First-principles data

TiAl (P21/m) | GGA-PBEsol (remark: doubtful: it relaxed to a cell whose proportions differ from the given one's by over 8%) | electron-phonon coupling strength λ: 0.368 | electron mean free path at 300 K: 4.231 nm